Calculated properties

[DFT (PBEsol)] SnWS₂Se₂ (P3m1, no. 156): theoretical bandgap = 0.00 eV